{"compound": "orthorhombic SiS2", "method": "PBE+D3", "remark": "doubtful: it includes the strain energy of another functional's geometry", "ΔHf [eV/atom]": -0.7, "experimental value": "formation enthalpy = -250.6 kJ/mol (298 K)"}
{"compound": "In3Al2GaO9", "space_group": "#164", "method": "PBE", "ΔHf [eV/atom]": -1.6}
{"compound": "NbReSSe3", "space_group": "#156", "method": "rev-vdW-DF2", "ΔHf [eV/atom]": -0.6}
{"compound": "Pt6TiSi2", "space_group": "P-6", "method": "PET-OMat-S (machine-learned potential)", "ΔHf [eV/atom]": -0.6}
{"compound": "CoPd2Si6", "space_group": "Immm", "method": "PBE", "ΔHf [eV/atom]": -0.3}
{"compound": "HgSn4S5", "space_group": "I4/mmm", "method": "r2SCAN", "remark": "doubtful: it includes the strain energy of another functional's geometry", "ΔHf [eV/atom]": -0.3}
{"compound": "high-temperature tetragonal La2CuO4", "method": "PBEsol", "ΔHf [eV/atom]": -2.6}
{"compound": "BiSbTe3", "space_group": "#8", "method": "LDA", "remark": "doubtful: it includes the strain energy of another functional's geometry", "ΔHf [eV/atom]": -0.1}